Compound & Space group & Case & Functional & Result \\
\hline
rhombohedral HgCd$_4$Mg$_2$Se$_7$ & R3m & - & sX-LDA & calculated widest gap near the Fermi level 1.002 eV; calculated gap between filled and empty levels 1.002 eV \\
Zr$_3$S$_2$Se$_4$ & - & neutral selenium-site vacancy (site 2 of 2) in a sheet, 27-atom cell & HISS & calculated widest gap near the Fermi level 1.873 eV \\